Calculated properties

Task: estimate the harmonic transition-state theory on RPBE//rev-vdW-DF2 result for the reaction MoBr$_{4}$* + Zn* → MoBr$_{3}$* + ZnBr* on Mo(110) precovered with 14.3 Zn per nm² (1.12 nm² cell) (remark: the barrier may be too low, as DFT didn't follow the whole path; DFT didn't follow the whole path; may be too fast, as any rise to the separated fragments isn't counted).
Answer: log10 of the forward rate constant in s⁻¹ (200 °C, per site at unit coverages) 9.5, log10 of the forward rate constant in s⁻¹ (300 °C, per site at unit coverages) 10.1 and log10 of the forward rate constant in s⁻¹ (400 °C, per site at unit coverages) 10.5

Q: What does harmonic transition-state theory on RPBE//rev-vdW-DF2 give for SiHBr(a) → SiH(a) + Br(a) on the Si-terminated (10$\bar{1}$2) face of TaSi$_{2}$ (remark: the surface itself rearranges)?
A: The log10 of the forward rate constant in s⁻¹ (200 °C) is 6.2, the log10 of the forward rate constant in s⁻¹ (300 °C) is 7.4 and the log10 of the forward rate constant in s⁻¹ (400 °C) is 8.2.

Task: estimate the harmonic transition-state theory on rev-vdW-DF2 result for the reaction Ru(C2H5)Cp(CO)2* + O* → Ru(cyclo[CCHCHCHCH])(C2H5)(CO)2* + OH* on Ru(0001) precovered with 5.0 O per nm² (1.59 nm² cell) (remark: this method missed its lab check on clean surfaces' barriers; may be too fast, as any rise to the separated fragments isn't counted).
Answer: log10 of the forward rate constant in s⁻¹ (200 °C, per site at unit coverages) 4.6, log10 of the forward rate constant in s⁻¹ (300 °C, per site at unit coverages) 6.0 and log10 of the forward rate constant in s⁻¹ (400 °C, per site at unit coverages) 7.0

Q: What does harmonic transition-state theory on rev-vdW-DF2 give for the elementary step CH2C(C)N* → CH2CC* + N* on Si-terminated MoSi2(10-11) (hexagonal phase) (remark: this method missed its lab check on barriers)?
A: The log10 of the forward rate constant in s⁻¹ (200 °C) is -2.0, the log10 of the forward rate constant in s⁻¹ (300 °C) is 0.7, the log10 of the forward rate constant in s⁻¹ (400 °C) is 2.7 and the log10 of the backward rate constant in s⁻¹ (300 °C, per site at unit coverages) is 6.5.